Calculated properties

According to PBEsol+DMFT, Ge1 O6 Sn1 Ti1 (#149) has a maximum PM-phase persistent d-shell moment of 0.000 μB and a highest instantaneous on-site magnetic moment of the d electrons of 1.147 μB. According to PBEsol+DMFT, C1 Ti1 Zr2 (#187) has a maximum PM-phase persistent d-shell moment of 0.075 μB, a highest instantaneous on-site magnetic moment of the d electrons of 1.544 μB and a QP mass enhancement of 1.050. At the PBEsol+DMFT level, L21 TiCo2Sn shows a maximum PM-phase persistent d-shell moment of 0.564 μB, a highest instantaneous on-site magnetic moment of the d electrons of 1.593 μB and a QP mass enhancement of 2.079. At the PBEsol+DMFT level, Mo2Si (I4/mcm) shows a maximum PM-phase persistent d-shell moment of 0.115 μB, a highest instantaneous on-site magnetic moment of the d electrons of 1.762 μB and a QP mass enhancement of 1.117. According to PBEsol+DMFT, Ba1 O8 Pd1 V2 (#147) (-1% isotropic strain within the (11-20) plane) has a maximum PM-phase persistent d-shell moment of 0.036 μB and a highest instantaneous on-site magnetic moment of the d electrons of 1.107 μB. At the PBEsol+DMFT level, Hf1 Se2 Te2 Ti1 (#156) (same cell size and shape as HfZrSe2Te2) shows a maximum PM-phase persistent d-shell moment of 0.112 μB, a highest instantaneous on-site magnetic moment of the d electrons of 1.476 μB and a QP mass enhancement of 1.139. According to PBEsol+DMFT, Cu1 Rh1 Sc1 Si2 (#119) has a maximum PM-phase persistent d-shell moment of 0.064 μB, a highest instantaneous on-site magnetic moment of the d electrons of 1.123 μB and a QP mass enhancement of 1.037. At the PBEsol+DMFT level, Al1 Co1 Cu1 Nb1 (#216) shows a maximum PM-phase persistent d-shell moment of 0.143 μB and a highest instantaneous on-site magnetic moment of the d electrons of 1.735 μB.